First-principles data

Calculations on a freestanding Hf₀.₅Zr₀.₅O₂ membrane with (100) faces and 8 cation layers, derived from the tetragonal P42/nmc polymorph (uncapped, strained +3% along both in-plane axes, Hf and Zr each occupying every other cation plane, face indexed on a 3.6 × 3.6 × 5.2 Å lattice) with LDA on r²SCAN+rVV10 geometries (remark: not checked against measurements) yield an energy of the equally strained crystal that it was cut from relative to the bulk monoclinic (P21/c) phase without strain of 166.7 meV per cation.

Calculations on a free-standing (010) film of 6 cation layers cut from polar orthorhombic (Pca21) HfO2 (polar axis c, at +3% biaxial strain, bare) with PBEsol on r²SCAN+rVV10 geometries (remark: not checked against measurements) yield an energy of the equally strained crystal that it was cut from relative to the bulk monoclinic (P21/c) phase without strain of 129.5 meV per cation.

With one-shot HSE06 on r²SCAN+rVV10 orbitals and geometries, we obtain for a free-standing ZrO₂ slab (parent phase: polar orthorhombic Pca21, orientation: (110), cation layers: 8) (polar c direction, ε_∥ = -3% (biaxial), both faces bare) (remark: not checked against measurements) an energy of the equally strained crystal that it was cut from relative to the bulk monoclinic (P21/c) phase without strain of 143.7 meV per cation.